InAl2PAs2 (#119) / mBJ / hole effective mass mh* harmonically averaged over directions 0.304 m₀
C49 HfSi2 (#63), at 16 GPa / vdW-DF3-opt1 / calculated E_gap 0.00 eV [measured: HfSi2 (Cmcm) at ambient pressure: band gap = 0 eV (metallic, no gap)]